Computed values

Calculations on a Si dangling bond (backed by two O and one Si) with added H near the interface of SiO2 on Si(001) (model 2) (0.9 Å into the amorphous SiO2 from interface 1) with r²SCAN (remark: one site in one model; the defect moves or rebonds away from this site; a lower structure may be missing; the same calculation in HSE06 missed its lab check) yield a BE w.r.t. interstitial H at 7.0 Å into Si (BE > 0 if bound, E$_{F}$ = E$_{VBM}$ of Si) of 0.92 eV, a hydrogen binding energy relative to its interstitial position 7.0 Å into the silicon (Fermi energy at the centre of the Si band gap, positive if favourable) of 1.68 eV and an energy released on capture of an interstitial H atom from 7.0 Å inside the Si (E$_{C}$ − E$_{F}$ = 0 in Si) of 2.01 eV.